Computed values

bare GaAs (110) substrate, intact adsorbed pyridine, adsorbed at a surface density of 0.74 × 10¹⁴ per cm² / r2SCAN on r2SCAN+rVV10 geometries / shift of the vacuum level by the adsorbate (relative to the adsorbate-free surface): -1.05 eV